Computed values

- Si(111), with one Cl on each top Si atom, after replacing 0.9 Cl per nm² by F, removal of one surface atom as SiF(g), 1.15 nm² cell: RPBE//r2SCAN+rVV10 (remark: not checked against measurements; an upper bound) lowest-energy removal cost among the sites examined, any ligands taken off the surface 5.04 eV
- Ru adatom at a close-packed Rh(100) step: transition-state theory on RPBE with PBEsol's prefactor (remark: the same calculation in r2SCAN+rVV10 missed its lab check on barriers; functionals disagree on its spin) terrace hopping rate per path at 25 °C 4.4e-05 s⁻¹, terrace hopping rate per path at 100 °C 0.10 s⁻¹, terrace hopping rate per path at 250 °C 750 s⁻¹, terrace hopping rate per path at 400 °C 100000 s⁻¹
- amorphous 5:1:6 indium-gallium-zinc oxide, In atom (bonded to 5 O; 2.72 Å from the defect) at an O vacancy (charge +2; the missing O was bonded to 2 In and 2 Zn; nearest metals Zn at 2.0 Å, Zn at 2.4 Å, In at 2.4 Å, In at 2.7 Å and Zn at 3.0 Å): LAK on r2SCAN geometries (remark: such values missed their lab check, which had only other elements; a learned potential made the glass) ¹¹⁵In quadrupolar coupling constant C_Q 326 MHz
- α-aluminum(III) oxide, N-on-O substitution, charge +2, spin 1/2, about C1 symmetry, nucleus: Al with 5 O at 1.75 to 2.08 Å and 1 N at 2.06 Å, 2.06 Å from the atom with the most spin: PBEsol on HSE06 geometries (remark: the isotropic part lacks core polarization) ²⁷Al isotropic hyperfine coupling constant -6.98 MHz, axial part b of the aluminum-27 hyperfine interaction (A∥ = A_iso + 2b) 1.55 MHz
- Si (Fd-3m) with Te on 3.12% of the Si sites (1.5×10²¹ cm⁻³), periodic array of neutral dopants, at the undoped r2SCAN lattice, no spin-orbit coupling: TASK on r2SCAN geometries (remark: the same calculation in HSE06 missed its lab check; the mass is rough, as the band is strongly mixed) conduction-electron optical mass m_opt 0.373 m0, intraband plasma frequency 3.38 eV
- polar orthorhombic (Pca21) ZrO2 with Zn on 3.12% of the cation sites and compensating vacancies on 1.56% of the O sites, stress-free, one quasi-random Zr31ZnO63 cell, single domain, axis 1 the long one and 3 along the polarization as counted from fluorite: r2SCAN meta-GGA (remark: not checked against measurements) piezoelectric charge constant d33 -1.4 pm/V, piezoelectric charge constant d31 -4.0 pm/V, piezoelectric charge constant d32 -3.3 pm/V, piezoelectric charge constant d15 -3.6 pm/V, piezoelectric charge constant d24 8.8 pm/V, clamped-film piezoelectric coefficient d33,f along c -3.52 pm/V
- a-TiO₂ with a surface OH coverage of 4.1 per nm², reaction C2H3O2* + H2 → AcOH + H* at a full inhibitor layer of acetic acid (bound by AcOH + OH* → C2H3O2* + H2O; 4.1 per nm²), 10 Pa gas pressure, 1.46 nm² cell: transition-state theory on optB88-vdW//r2SCAN+rVV10 (remark: r2SCAN+rVV10 missed its lab check on layers' densities and losses; a higher saddle may lie on the way; one patch of a glass that a learned potential made; the loss may only thin the layer) log10 of the net rate per site in s⁻¹ at 150 °C, ignoring competing reactions -21.2, log10 of the net rate per site in s⁻¹ at 250 °C, ignoring competing reactions -15.7, log10 of the net rate per site in s⁻¹ at 350 °C, ignoring competing reactions -11.9, log10 of the net rate per site in s⁻¹ at 450 °C, ignoring competing reactions -9.3
- (benzene)(1,3-cyclohexadiene)ruthenium adsorbed on Ru(0001), with a full layer of H in fcc hollows, adsorbed without dissociation, 0.99/nm²: r2SCAN+rVV10 surface distortion energy 0.00 eV, E(adsorbate in adsorbed geometry) − E(relaxed free adsorbate) 0.02 eV, E_int between the deformed adsorbate and surface -0.76 eV, E_c^nl contribution to E_ads -0.56 eV
- gaseous SiFI2, name: fluorodiiodosilyl radical: ωB97M-V//ωB97X-D3(BJ) E(cation, optimized) − E(cation, neutral geometry) -1.03 eV, energy change on structural relaxation of the anion after vertical electron attachment -0.97 eV
- a-InGaZnO₄ obtained at a quenching rate of 270 K ps⁻¹, In atom (bonded to 6 O; 3.53 Å from the defect) at interstitial H (charge -1; as H on metal; nearest metals Ga at 1.6 Å, Ga at 2.2 Å, In at 2.2 Å, Ga at 2.8 Å and Zn at 3.0 Å): LAK on r2SCAN geometries (remark: such values missed their lab check, which had only other elements; a learned potential made the glass; usually not the lowest form at this charge) ¹¹⁵In quadrupolar coupling constant C_Q 226 MHz
- coherent, periodic multilayer of rock-salt-type MgO and BeO with layers parallel to (111), 1 and 1 cation planes in turn, stress-free, space group R32: r2SCAN+rVV10 (remark: not checked against measurements; the rock-salt cell is probably only metastable; the structure is a saddle, not a minimum) average Mg–ligand bond length 2.036 angstrom, min. Mg bond length 2.001 angstrom, effective coordination number (ECN) of magnesium 5.9, maximum Mg displacement from the ideal position 0.09 angstrom, average Be–ligand bond length 1.741 angstrom, min. Be bond length 1.627 angstrom
- GaF₃(01-12) at its fivefold site, ligand transfer F* + SiCl4 → Cl* + SiFCl3, which hands Cl to a top Ga atom (originally bonded to 5 F), cell area 2.01 nm²: RPBE//r2SCAN+rVV10 (remark: r2SCAN+rVV10 missed its lab check on barriers; this method's largest rise lies between other states) barrier height measured from the adsorbed state 0.52 eV, TS energy relative to separated reactants 0.96 eV, reverse barrier height referenced to the adsorbed products 0.43 eV, highest overall barrier between any state and a later state, with the desorption step counted 1.13 eV